clean GaN(000-1)-(2×2) surface with Ga adatoms, neutral P atom on N's site, slab model with a 1.05 nm² lateral cell / RPBE//r2SCAN+rVV10 (remark: r2SCAN+rVV10 missed its lab check) / segregation energy E(adatom-bearing top-layer site) − E(atomic layer 5): -1.65 eV / segregation energy E(threefold top-layer site) − E(atomic layer 5): -1.52 eV / E_seg (atomic layer 5 → 3, negative if favorable): -1.28 eV